formula & system & theory & remark & RA_doped − RA_clean [fΩ m²] & resistance–area product (RA) [fΩ m²] & mean electron reflectance [%] & Landauer–Büttiker conductance per unit area [×10¹⁵ S/m²] \\
\hline
B solute at the Cu Σ5(210)[001] STGB (fcc) & interstitial, 3.5 solute atoms per nm² & LAK + Landauer transport & the same calculation in r2SCAN missed its lab check on pure metals' clean boundaries; may not be converged & 0.159 & 0.304 & 26.0 & 0.8547 \\
Si at the Σ13(510)[001] symmetric tilt GB in bcc Mo & interstitial, 1.32 solute atoms per nm² & r2SCAN + Landauer transport & this method missed its lab check on pure metals' clean boundaries; may not be converged & 0.047 & 0.635 & 43.9 & 0.6918 \\
Ti at the (11-24)[1-100] symmetric tilt grain boundary in hcp Ru & substituting for Ru, 3.1 solute atoms per nm² & r2SCAN + Landauer transport & this method missed its lab check on pure metals' clean boundaries; may not be converged & -0.048 & 0.695 & 55.0 & 0.7919 \\